crystal  case  theory  remark  e²qQ/h for ⁶⁹Ga [MHz]  local spin population from Voronoi analysis [electrons]
gallium(III) nitride  (F<sub>i</sub> + Ge<sub>Ga</sub>) complex, charge +1, spin 1/2, about C1 symmetry, nucleus: Ga with 4 N at 1.94 to 1.96 Å, 1.95 Å from the atom with the most spin  DD-PBE0 on HSE06 geometries  this charge is never the stable one  17.1  -0.006
beta-gallia  point defect Sb<sub>Ga</sub>, charge +1, spin 1/2, on the Ga site with 6 O at a mean 2.00 Å, about Cs symmetry, nucleus: Ga with 4 O at 1.82 to 1.89 Å, 3.51 Å from the atom with the most spin, mean of 3 alike  DD-PBE0 on HSE06 geometries  this charge is never the stable one  21.1  0.004